First-principles data

AuCaSbSr [F4̄3m] by MACE-MPA-0 (machine-learned potential) → ΔH_f -0.9 eV per atom
A15 IrMo₃ by MACE-MPA-0 (machine-learned potential) (remark: without LO-TO splitting) → highest Γ-point phonon frequency 155 1/cm
AgOY [P4/nmm], in the LaAgO lattice by SevenNet-l3i5 (machine-learned potential) (remark: without LO-TO splitting) → highest Γ-point phonon frequency 400 1/cm
ordered HgGe₀.₅Si₀.₅As₂ [I4̄2m] by r2SCAN (remark: without LO-TO splitting) → highest Γ-point phonon frequency 369 1/cm
WTi2Al [P42/mmc] by EAM (force field) → second-order elastic constant C44 23.37 GPa, Poisson's ratio ν_H in the Hill approximation 0.360, polycrystalline longitudinal sound velocity 5.352 km s⁻¹, transverse wave speed c_T in a polycrystalline solid 2.502 km s⁻¹, Θ_D (elastic) 322.0 K
In₂MgS₄Sn [I4̄2m] by PET-OMAD-S (machine-learned potential) → ΔH_f -0.6 eV per atom
GeMgO₄Pb [Pmc2₁] by PBEsol → average volume per atom 13 Å3/atom
Br₅Cs₂ITh [I4mm], uniaxially strained by -1.6% along [100] by PBE0 (remark: without LO-TO splitting) → highest Γ-point phonon frequency 188 1/cm
Pt₅Rh [C2/m] by r2SCAN → average volume per atom 15 Å3/atom
C₆Si₅Sn [P31m] by LDA (remark: doubtful: it includes the strain energy of another functional's geometry) → ΔH_f 0.0 eV per atom
Mg3Sb2 [P-3m1], +0.5% uniaxial strain along [0001] by PBE0 → computed bandgap 1.2 eV; vs expt.: unstrained Mg3Sb2 (α, P-3m1): band gap = 0.82 eV (298 K)
rock-salt titanium carbide, uniaxially strained by +0.5% along [110] by PET-OMat-S (machine-learned potential) → lowest zone-center optical phonon frequency (negative if imaginary) 460.2 1/cm